Task: estimate the r²SCAN result for Er4Ir2Po2Y3 [Imm2] (element: F) (remark: 4f levels left out).
Answer: mean binding energy of fluorine atoms in the host's interstices 5.73 eV, relative volume change on filling with fluorine 1.7 %, number of F atoms inserted per formula unit 1, energy above the convex hull of competing phases when fully loaded with fluorine 18 meV/atom and average binding energy of inserted F 5.73 eV

Task: estimate the r²SCAN result for CaEr6Ir2Po2 [Imm2] (element: F) (remark: 4f levels left out).
Answer: mean binding energy of fluorine atoms in the host's interstices 6.03 eV, relative volume change on filling with fluorine 1.6 %, number of F atoms inserted per formula unit 2, energy above the convex hull of competing phases when fully loaded with fluorine 57 meV/atom and average binding energy of inserted F 6.03 eV